DFT results

Calculations on the (110) surface plane of molybdenum cobalt sulfide Mo₂CoS₄ in #12 (9.2 Å film) with BLYP yield a D(E) averaged from about 0.2 eV below to about 0.2 eV above EF of 0.620 states/eV per atom.

Calculations on a sheet of ScSbSeTe₂ in #160 (3 layers) with DFT-LDA (remark: doubtful) yield a D(E) averaged from about 0.2 eV below to about 0.2 eV above EF of 0.193 states/eV per atom.